crystal, system, functional, remark, result
5-layer stack of MoS2 in AbA BaB CbC BcB CbC stacking, "stacking order: bottom → top, anions: uppercase", r2SCAN+rVV10, not checked against measurements, E_CBM at wave vector 0.53 × ΓK w.r.t. the vacuum above the top surface -4.404 eV; contribution of layer 1 from the bottom to the conduction band minimum 4 %; contribution of layer 2 from the bottom to the conduction band minimum 13 %; contribution of layer 3 from the bottom to the conduction band minimum 33 %; contribution of layer 4 from the bottom to the conduction band minimum 36 %; contribution of layer 5 from the bottom to the conduction band minimum 14 %
a 5-layer stack of WS2 in AbA BcB CbC BcB CaC stacking, "sites lettered from the bottom, anions in capitals", rev-vdW-DF2 with spin-orbit coupling, not checked against measurements, E_CBM at wave vector 0.53 × ΓK w.r.t. the vacuum above the top surface -4.436 eV; contribution of layer 1 from the bottom to the conduction band minimum 23 %; contribution of layer 2 from the bottom to the conduction band minimum 32 %; contribution of layer 3 from the bottom to the conduction band minimum 17 %; contribution of layer 4 from the bottom to the conduction band minimum 22 %; contribution of layer 5 from the bottom to the conduction band minimum 6 %
a 5-layer stack of BN in Ab Ba Ac Ba Ab stacking, "sites lettered from the bottom, anions in capitals", rev-vdW-DF2 with spin-orbit coupling, not checked against measurements, energy of the conduction band bottom at M with the top-side vacuum level set to zero -1.760 eV; contribution of layer 1 from the bottom to the conduction band minimum 6 %; contribution of layer 2 from the bottom to the conduction band minimum 20 %; contribution of layer 3 from the bottom to the conduction band minimum 47 %; contribution of layer 4 from the bottom to the conduction band minimum 20 %; contribution of layer 5 from the bottom to the conduction band minimum 6 %
5-layer stack of WSe2 in AbA BcB CaC BcB CbC stacking, "stacking order: bottom → top, anions: uppercase", r2SCAN+rVV10, not checked against measurements, E_CBM at wave vector 0.53 × ΓK w.r.t. the vacuum above the top surface -3.807 eV; contribution of layer 1 from the bottom to the conduction band minimum 11 %; contribution of layer 2 from the bottom to the conduction band minimum 22 %; contribution of layer 3 from the bottom to the conduction band minimum 23 %; contribution of layer 4 from the bottom to the conduction band minimum 29 %; contribution of layer 5 from the bottom to the conduction band minimum 14 %